Calculated properties

r2SCAN+rVV10 gives a free-standing (100) film of 6 cation layers cut from monoclinic (P21/c) ZrO2 (with 1 HCl taken up on each face per 28 Å² cell) (remark: not checked against measurements; sensitive to the arrangement of H; the k-mesh can miss a band edge) an electron affinity (from the bulk band edge, mean of both faces) of 4.54 eV.
one-shot HSE06 on r2SCAN+rVV10 orbitals and geometries predicts that a free-standing (011) film of 5 cation layers cut from polar orthorhombic (Pca21) HfO2 (polar axis c, bare) (remark: not checked against measurements; the k-mesh can miss a band edge) has an electron affinity (from the bulk band edge, polarization's positive face) of 0.09 eV and an electron affinity (from the bulk band edge, polarization's negative face) of 1.64 eV.
one-shot HSE06 on r2SCAN+rVV10 orbitals and geometries gives an M-phase (P21/c) Hf0.5Zr0.5O2 (-101) film with 8 layers of metal ions and vacuum on both sides (alternating Hf and Zr planes, 3 NH3 adsorbed per 35 Å² cell on each surface) (remark: not checked against measurements; some molecules are loosely bound and turn easily; sensitive to the arrangement of H; the k-mesh can miss a band edge) an electron affinity (from the bulk band edge, mean of both faces) of 0.15 eV.
one-shot HSE06 on r2SCAN+rVV10 orbitals and geometries predicts that a free-standing (100) film of 6 cation layers cut from rutile (P42/mnm) TiO2 (2×2 cell, with 3 NH3 taken up on each face per 54 Å² cell) (remark: not checked against measurements; sensitive to the arrangement of H; one-shot gaps come out too wide in this compound; the k-mesh can miss a band edge) has an electron affinity (from the bulk band edge, mean of both faces) of 1.71 eV.
one-shot HSE06 on r2SCAN+rVV10 orbitals and geometries gives a free-standing (110) film of 8 cation layers cut from cubic (fluorite, Fm-3m) CeO2 (with 6 H2O taken up on each face per 42 Å² cell) (remark: not checked against measurements; some molecules are loosely bound and turn easily; sensitive to the arrangement of H; one-shot gaps come out too wide in this compound; the k-mesh can miss a band edge) an electron affinity (from the bulk band edge, mean of both faces) of 3.14 eV.
one-shot HSE06 on r2SCAN+rVV10 orbitals and geometries gives a free-standing wurtzite (P6_3mc) ZnO(11-20) slab with 10 cation layers (clean film held at -2% biaxial lattice strain) (remark: not checked against measurements; the k-mesh can miss a band edge) an electron affinity (from the bulk band edge, mean of both faces) of 4.64 eV.